Se substituting for P (site 3 of 10) in triclinic P10Si7Sr (P1) (1/20 substitution) was studied in DFT (r2SCAN), where its lattice parameter a equals 6.178 Å, its unit-cell edge length b equals 8.093 Å, its c lattice constant equals 8.214 Å, its ⟨dNN⟩ (dopant site, 3-fold coordination) equals 2.422 Å and its volumetric strain based on volume per atom equals 0.279 %.

Nb substituting for Ag in hcp Ag (P63/mmc) (4.17% Nb) was studied in DFT (r2SCAN), where its lattice parameter a equals 2.902 Å, its c lattice constant equals 4.757 Å and its ⟨dNN⟩ (dopant site, 12-fold coordination) equals 2.898 Å.

Within DFT (r2SCAN), Sc substituting for Cd in rhombohedral CdCN2 (cadmium cyanamide) (R-3m) (1/13 substitution) is found to have a lattice parameter a of 3.538 Å, a c lattice constant of 14.59 Å, a ⟨dNN⟩ (dopant site, 6-fold coordination) of 2.220 Å and a volumetric strain based on volume per atom of -0.294 %.

Ti substituting for Nb in rhombohedral C3NbTa2W (R3m) (1/4 substitution) was studied in DFT (r2SCAN), where its lattice parameter a equals 3.097 Å, its c lattice constant equals 30.22 Å, its ⟨dNN⟩ (dopant site, 6-fold coordination) equals 2.195 Å and its volumetric strain based on volume per atom equals -0.665 %.

Pt substituting for Ag in tetragonal AgAu2 (I4/mmm) (1/9 substitution) was studied in DFT (r2SCAN), where its lattice parameter a equals 2.896 Å, its c lattice constant equals 12.38 Å, its ⟨dNN⟩ (dopant site, 12-fold coordination) equals 2.887 Å and its volumetric strain based on volume per atom equals -0.684 %.

Hf substituting for Ti in TiRhCu4 (F-43m) (1 in 4) was studied in DFT (r2SCAN), where its lattice parameter a equals 6.720 Å, its ⟨dNN⟩ (dopant site, 16-fold coordination) equals 2.836 Å and its volumetric strain based on volume per atom equals 1.224 %.

Within hybrid DFT (HSE06), rhombohedral Cd2MgTe7Zn4 (R3m) is found to have a lattice parameter a of 4.455 Å and a c lattice constant of 76.86 Å.

Sn substituting for Cu in chalcopyrite copper aluminum ditelluride (1/10 substitution) was studied in DFT (r2SCAN), where its lattice parameter a equals 6.113 Å, its c lattice constant equals 12.11 Å, its ⟨dNN⟩ (dopant site, 4-fold coordination) equals 3.042 Å and its volumetric strain based on volume per atom equals 3.269 %.

Within DFT (r2SCAN), Li substituting for Mg in MgCdS2 (P-4m2) (1 in 8) is found to have a lattice parameter a of 4.055 Å, a c lattice constant of 11.61 Å, a ⟨dNN⟩ (dopant site, 4-fold coordination) of 2.448 Å and a volumetric strain based on volume per atom of -0.578 %.

Within DFT (r2SCAN), tetragonal CaSr11 (P4/mmm) is found to have a lattice parameter a of 6.069 Å and a c lattice constant of 18.09 Å.

S substituting for B (6-fold site) in orthorhombic MgB4 (magnesium tetraboride) (Pnma) (1/32 substitution) was studied in DFT (r2SCAN), where its lattice parameter a equals 5.400 Å, its unit-cell edge length b equals 4.405 Å, its c lattice constant equals 7.798 Å, its ⟨dNN⟩ (dopant site, 6-fold coordination) equals 2.308 Å and its volumetric strain based on volume per atom equals 4.312 %.

hexagonal CrMoN4Ta2 (P-6m2) was studied in DFT (r2SCAN), where its lattice parameter a equals 2.844 Å, its c lattice constant equals 11.30 Å, its crystallographic density Dx equals 11.87 g/cc, its average nearest-neighbor distance equals 2.133 Å and its smallest interatomic separation equals 2.067 Å.